Calculations on a Zn atom (bonded to 4 O; 3.42 Å from the defect) at interstitial H (charge +1; as a hydroxyl; nearest metals Zn at 2.4 Å, In at 2.6 Å, In at 2.9 Å, In at 3.1 Å and Ga at 3.2 Å) in low-density a-InGaZnO4 model with ρ = 5.24 g·cm⁻³ with DFT (r2SCAN) (remark: not checked against measurements; a learned potential made the glass; without the cell's charged background, about 0.2 eV higher per unit of positive charge; with the core hole its sign may differ) yield an initial-state Zn 1s binding-energy shift (relative to its element's mean in the defect-free film) of 0.17 eV and an initial-state Zn 1s binding-energy shift (relative to the same atom without the defect) of 0.10 eV.